Computed values

r²SCAN+rVV10 gives the reaction SiHCl3(g) → SiHCl2* + Cl* (dissociative adsorption; the two halves go to facing atoms of two dimer rows) at whichever two nearby dimer atoms give the lowest path (bare Ge and bare Ge) on clean Ge(001)-2×1, strained by +1.5% in its plane (2.64 nm² cell) (remark: this method missed its lab check on barriers) an energy barrier measured from the adsorbed state of 0.06 eV, a saddle-point energy relative to the separated reactants of -0.43 eV, a reverse reaction barrier of 0.85 eV and an energetic span δE, max(E_j − E_i) with state j after state i of 0.06 eV.
ωB97M-V//ωB97X-D3(BJ) predicts that gaseous InCl3(CO) (name: carbonyltrichloroindium) (remark: not checked against measurements; the ion is at best metastable) has an adiabatic electron affinity (AEA) of 1.98 eV and an anion vertical electron detachment energy (VEDE) of 3.09 eV.
HISS gives F occupying the oxygen site in a-InGaZnO₄ (parent site O, CN = 4: Ga (2.02 Å), In (2.11, 2.16, 2.29 Å)) (remark: a learned potential made the glass; not checked against measurements; one site in one model) a ΔE_rxn of O vacancy filling (½F₂ reference, charge 0 → +1, E_F = E_C, negative when favored) of -4.89 eV and a ΔE_rxn of O vacancy filling (½F₂ reference, charge +2 → +1, E_F = E_C, negative when favored) of -4.67 eV.
r²SCAN on r²SCAN+rVV10 geometries gives Be_Al at the 180° domain wall parallel to (101̄0) in hexagonal wurtzite AlN (IDB*-type inversion domain wall (zigzag), defect in the -1 charge state, areal defect density 1/185 Å⁻²) (remark: not checked against measurements; uncorrected for its images' field, which can attract the wall) an energy of attraction between the defect and the domain wall (negative if they repel) of 0.161 eV and an absolute energy difference between the two domains of 0.000 eV.